First-principles data

| compound | symmetry | method | result |
|---|---|---|---|
| YAgS2 | P1, #1 | DFT-r2SCAN | density 4.90 g/cm³; energy above competing phases 22 meV/atom; cohesive energy 4.77 eV/atom |
| ordered NiSb1.5P0.5 | Pm, #6 | DFT-r2SCAN | volume 19.2 Å³ per atom |